## Ir3PtGe4 (P4/mmm)
MS1 results
remark: doubtful: it includes the strain energy of another functional's geometry
formation energy from the elements: -0.02 eV atom⁻¹

## trigonal In3Al3As2Sb4 (No. 156)
PBEsol results
remark: without LO-TO splitting
maximum zone-center phonon frequency (no LO-TO splitting): 345 cm^-1